DFT results

We ran DFT (r2SCAN) on a Ga atom (with a share of the trapped electrons; neighbours O at 1.83, 1.93 and 2.04 Å; nearest metal In at 2.81 Å; 1.52 Å from the defect) at an O vacancy (charge 0; the missing O was bonded to 1 In and 2 Ga; nearest metals Ga at 1.5 Å, In at 1.9 Å, Ga at 2.7 Å, Zn at 3.2 Å and Zn at 3.3 Å) in low-density amorphous InGaZnO$_{4}$ (4.75 g/cm³) (remark: a learned potential made the glass) and found that its sphere-projected s population difference for the same atom (defective minus defect-free) is 0.10.